Computed values

DFT (PBEsol) gives the (101) surface of Co2B (I4/mcm) (8.0 Å film) a magnetic moment of 0.7 μB/atom.

DFT (PBE) predicts that the (10-10) surface of NiPt (R-3m) (5.5 Å film) has a magnetic moment of 0.6 μB/atom.

DFT (r2SCAN) gives a (100)-oriented AsBaFe2P surface (I4mm) (3.8 Å thick film) a magnetic moment of 1.0 μB/atom.

revPBE gives a (001)-oriented fcc cobalt metal surface (3.5 Å thick film) a magnetic moment of 1.8 μB/atom.

DFT (PBEsol) gives a sheet of GeCrTe3 a magnetic moment of 0.6 μB/atom.

DFT (r2SCAN) gives a (001)-oriented Ni4Pd surface (C2/m) (10.6 Å thick film) a magnetic moment of 0.7 μB/atom.

DFT-LDA predicts that a (010)-oriented MnNbP surface (Pnma) (7.1 Å thick film) has a magnetic moment of 0.4 μB/atom.

DFT-LDA predicts that Pt3Se8V (P-3m1) has a magnetic moment of 0.1 μB/atom.